Task: estimate the r2SCAN result for YCo2B2 (I4/mmm).
Answer: shear modulus G 114 GPa and E 275 GPa

Task: estimate the r2SCAN result for Sr2Co4GaSi3 (P4mm).
Answer: calculated band-gap energy 0.00 eV

Q: What does r2SCAN give for Ca3Si2As4 (P2_1/c)?
A: The ρ is 3.69 g cm⁻³, the energy relative to the most stable decomposition products is -57 meV atom⁻¹ and the energy of cohesion is 4.00 eV atom⁻¹.

Task: estimate the r2SCAN+U result for Fe2O(PO4) (C2/c).
Answer: shear modulus G 69 GPa and E 183 GPa

Q: What does r2SCAN give for ThMo2Si2C (P4/mmm)?
A: The bulk modulus B_0 is 199 GPa.

Q: What does r2SCAN give for Sc4CoGe8 (Pmm2)?
A: The formation enthalpy is -0.54 eV atom⁻¹.

Q: What does HSE06 give for CaMg2P2 (P-3m1)?
A: The calculated band-gap energy is 2.08 eV.

Q: What does the RPA on the bulk modulus (on r2SCAN's orbitals) give for Pd4AuBi (C2/m)?
A: The random phase approximation (RPA) bulk modulus B is 156.9 GPa.